| crystal | space group | system | functional | d_min(O-Ru) [Å] |
|---|---|---|---|---|
| Ru (elemental ruthenium) | P6_3/mmc | Ta-O pair (Ta on Ru's site and interstitial O), 96-site cell, 1.91 Å separation, no common host neighbours, O with 3 Ru neighbours | r²SCAN | 1.91 |